Calculated properties

fluorine-terminated m-ZrO$_2$($\bar{1}$11) with a F surface density of 18.0 nm⁻², reaction ZrH* + F* + SiH4(g) → ZrH2* + SiH3F(g) at a top Zr atom (originally bonded to 6 F; already out on the surface, 6.4 Å from its lattice site), 1.33 nm² supercell with the surface rebuilt
functional: r2SCAN+rVV10
remark: not checked against measurements; includes a rearrangement of the surface; the surface has many rebuilt forms, and lower ones may exist; the surface is metastable, as it has a lower form
reaction energy of the ligand's uptake: 0.77 eV